KGdW2O8 [C2/c] / HSE06 / computed least direct gap: 5.24 eV [experiment: band gap 4.05 eV]